Simulation summary

Compound; Symmetry; Case; Method; Remark; Result
(101)-oriented α-cristobalite SiO2 with 4.9 single surface silanol groups per square nanometer; -; etch step (*O)SiF3 + HF(g) + H2O(g) → *OH + H2O(g) + SiF4(g) (HF breaking the last Si-O back bond, with H2O as the proton's relay), 1.63 nm² surface cell; HSE06-D3(BJ)//r2SCAN+rVV10; not checked against measurements; "E(slab with both reactants co-adsorbed) − E(slab) − ΣE(isolated molecules) -1.30 eV; energy of reaction for infinitely separated reactants and products 0.09 eV; relative energy of the adsorbed product state (separated reactants = 0) -1.01 eV; total desorption energy of the two gaseous products 1.11 eV"
non-crystalline Ga-Zn oxide of metal composition Ga:Zn = 2:1; -; 24 Zn atoms, defect-free, melt-quenched sample 3; r²SCAN; "not checked against measurements; a learned potential made the glass"; "average initial-state Zn 1s binding energy shift of the 16 atoms coordinated by 4 O, relative to the average over all Zn atoms -0.07 eV; average initial-state Zn 1s binding energy shift of the 5 atoms coordinated by 5 O, relative to the average over all Zn atoms 0.06 eV"
aqueous cleavage of the Si-As bond of SiF3-AsH2 (a cluster model of arsenic-doped silicon) by HF; -; 1 M etchant, 3 more waters treated explicitly, associative channel; ωB97M-V/C-PCM//B3LYP-D4; "this method missed its lab check; in ωB97M-V/SMD it lies below a neighboring minimum, so is no barrier from that side"; first transition-state free energy with respect to infinitely separated reactants (silicon–fluorine bond formation and hydrogen transfer, 25 °C) 38.6 kJ/mol
N vacancy with extra O near the Si3N4/SiO2 interface; -; 1.8 Å from interface 1 on the amorphous Si3N4 side; HISS; "one site in one model; the defect moves or rebonds away from this site; not checked against measurements"; "passivation reaction energy referenced to O2 molecules, with the Fermi level at mid-gap of amorphous Si3N4 (negative = exothermic) -5.35 eV; ΔE_rxn for passivation from H2O releasing H2 (exothermic negative), at mid-gap E_F of amorphous Si3N4 -2.59 eV"
Pbcn-phase HfO2 with Sc and W substituting 6.25% and 3.12% of the cations, respectively; -; fully relaxed, single Hf29Sc2WO64 SQS; r²SCAN; not checked against measurements; ΔE relative to the polar Pca2_1 phase 8.7 meV per formula unit
HI* → H* + I* step on Si-terminated TaSi2(10-12) carrying a preadsorbed silicon density of 7.9 per nm²; -; surface cell area 1.53 nm²; harmonic transition-state theory on optB88-vdW//rev-vdW-DF2; the same calculation in rev-vdW-DF2 missed its lab check on clean surfaces' barriers; "log10(k_1/s⁻¹), forward step, T = 200 °C 11.4; log10(k_1/s⁻¹), forward step, T = 300 °C 11.4; log10(k_1/s⁻¹), forward step, T = 400 °C 11.5; log10 γ at 300 °C, γ = reaction probability per gas-surface collision -0.2"
the reaction AlH3(N(CH3)3)* → AlH3* + N(CH3)3* on Ru(0001) precovered with 11.8 F per nm²; -; 1.02 nm² cell; rev-vdW-DF2; "this method missed its lab check on clean surfaces' barriers; an adsorbed state may be short-lived; it may split as it lands; only an estimate, as no saddle converged"; barrier height from the adsorbed reactant to the transition state 2.62 eV
polar orthorhombic hafnium oxide; Pca21; H-Y pair (H_i–Y_Hf), charge +1, C1 symmetry, local vibrational mode: the 2nd highest of 2, a bend or wag of H across its bond to O; HSE06 at r2SCAN's lattice; -; harmonic frequency ω 980 1/cm
rutile SnO2; P42/mnm; N on O's site next to N on O's site, charge +1, spin 1/2, about C1 symmetry, nucleus: Sn with 5 O at 2.05 to 2.07 Å and 1 N at 2.23 Å, 3.24 Å from the atom with the most spin; DD-PBE0 on HSE06 geometries; "this charge is never the stable one; the isotropic part lacks core polarization"; "¹¹⁹Sn isotropic hyperfine parameter -679 MHz; axial component b of the tin-119 hyperfine tensor (A∥ = A_iso + 2b) -38.8 MHz"
oxidation of the Si-H bond of Si(OSiH3)3-H by H2SO5 in aqueous solution, Si(OSiH3)3-H modelling native SiOx on Si; -; stepwise oxidation mechanism, with 3 additional explicit waters, etchant as a preformed complex at 1 M; r2SCAN-D4/SMD//B3LYP-D4; this method missed its lab check; "ΔG‡ at 25 °C (maximum rise in G from the reactants or any prior minimum) 86.3 kJ/mol; per-bond log10 TST rate (rate in s⁻¹) for 1 M preassociated etchant at T = 25 °C -2.3"
reaction Ir(cod)(Cp)* → Ir(cyclo[CCHCHCHCH])(cod)* + H* on Ir(111) precovered with 1.2 (Cp) per nm²; -; 1.61 nm² cell, cod: 1,5-cyclooctadiene; harmonic transition-state theory on RPBE//rev-vdW-DF2; "may be too fast, as any rise to the separated fragments isn't counted; the reactant is unbound in this method, so this means little"; "log10(k_1/s⁻¹), forward step, T = 200 °C 8.4; log10(k_1/s⁻¹), forward step, T = 300 °C 9.1; log10(k_1/s⁻¹), forward step, T = 400 °C 9.6"
amorphous mixed oxide of indium, gallium and zinc in the atomic proportions 4:1:1; -; "In atom (bonded to 5 O; to 6 O without the defect; 2.46 Å from the defect) at an O vacancy (charge 0; the missing O was bonded to 2 In and 1 Ga; nearest metals Ga at 1.6 Å, In at 1.8 Å, In at 2.5 Å, In at 3.3 Å and In at 3.5 Å)"; HSE06 on r2SCAN geometries; "such values missed their lab check, which had only other elements; a learned potential made the glass"; ¹¹⁵In NMR quadrupolar coupling parameter C_Q 330 MHz
gaseous TeMe(OSiMe3); -; name: methyl(trimethylsiloxo)tellurium; ωB97X-D3(BJ); -; "Hirshfeld charge of the tellurium atom 0.22 e; Hirshfeld charge of the methyl ligand -0.01 e; Hirshfeld partial charge on OSiMe3 -0.21 e"
F on O's site in amorphous Ga-Zn oxide (Ga:Zn = 1:5); -; mean over sites, Fermi level at the conduction band minimum, against ½F2 and ½O2; HSE06 (relaxed in HSE06); "a learned potential made the glass; not checked against measurements"; energy of formation for charge state +1 -0.59 eV
gallium arsenide (GaAs); -; vacancy-B pair (V_As–B_Ga), net charge 0, electron spin 1/2, roughly Cs local symmetry; DD-PBE0 on HSE06 geometries; this charge is never the stable one; "sum of As atomic spin populations 0.16 electrons; sum of B atomic spin populations 0.56 electrons; sum of Ga atomic spin populations 0.28 electrons"
•N≡Ga3 dangling bond with an added F, near the interface of Si3N4 on polar-face GaN; -; 1.0 Å inside GaN from interface 2, Si3N4/GaN on the (000-1) N face; HISS; "one site in one model; the site was built around H, so may be tight; a lower structure may be missing; a nearby site is lower; a lower state of another sort isn't counted; not checked against measurements"; "energy released on binding a free F atom, with the defect in charge state 0 both before and after 2.64 eV; binding energy with respect to free atomic fluorine (positive if favorable) for a Fermi level at the GaN valence band edge 2.64 eV"